Within r²SCAN+rVV10, initially bare amorphous InGaZnO4, after replacing 12.0 O per nm² by S (1.16 nm² cell) (remark: a rebuilt layer, which a real surface needn't reach; one patch of a glass that a learned potential made; the slab may be too thin) is found to have a mean Bader charge before modification of surface Ga bonded to 1 S of the added atoms of 1.94 e, a Q_Bader (mean, after modification) of surface Ga bonded to 1 added S of 1.82 e, an initial mean bond distance to back-bonded O neighbours, intact bonds, for surface Ga that takes up 1 added S of 1.900 Å and a mean Ga–O back-bond length after modification, intact back bonds of surface Ga bonded to 1 added S of 1.890 Å.

The reaction O-AlMe2* + H2O → O-AlMe(OH)* + CH4 (co-reactant's ligand exchange; following O-H* + AlMe3 → O-AlMe2* + CH4; the grafted Al is bonded to one O and one OH of the surface) on α-cristobalite SiO2(101) surface with a single-silanol density of 4.9 nm⁻² (1.63 nm² surface cell) was studied in RPBE//r²SCAN+rVV10 (remark: r2SCAN+rVV10 missed its lab check on barriers), where its energy barrier measured from the adsorbed state equals 0.90 eV, its ETS relative to separated reactants equals 0.17 eV and its ΔE‡_rev (adsorbed products) equals 1.21 eV.